DFT results

arsenic triselenide (As₂Se₃) (space group C2/m), tin on the arsenic site, 4i Wyckoff site, 6 Se neighbours, mean distance 2.68 Å / r2SCAN+rVV10 / distance from the Sn atom to its nearest neighbour, Se (charge +1): 2.67 Å / displacement of the Sn atom from the lattice site (charge +1): 0.05 Å / distance from the Sn atom to its nearest neighbour, Se (charge 0): 2.70 Å / displacement of the Sn atom from the lattice site (charge 0): 0.05 Å
zinc-blende ZnSe (space group F-43m), Sn on Zn's site / DD-RSH-CAM / distance from the Sn atom to its nearest neighbour, Se (charge +2): 2.52 Å / displacement of the Sn atom from the lattice site (charge +2): 0.03 Å / distance from the Sn atom to its nearest neighbour, Se (charge +1): 2.65 Å / displacement of the Sn atom from the lattice site (charge +1): 0.06 Å / distance from the Sn atom to its nearest neighbour, Se (charge 0): 2.72 Å / displacement of the Sn atom from the lattice site (charge 0): 0.80 Å
2H-WSe2 (space group P63/mmc), Sn on W's site / DD-RSH-CAM / distance from the Sn atom to its nearest neighbour, Se (charge +1): 2.64 Å / displacement of the Sn atom from the lattice site (charge +1): 0.10 Å / distance from the Sn atom to its nearest neighbour, Se (charge 0): 2.64 Å / displacement of the Sn atom from the lattice site (charge 0): 0.06 Å / distance from the Sn atom to its nearest neighbour, Se (charge -1): 2.61 Å / displacement of the Sn atom from the lattice site (charge -1): 0.17 Å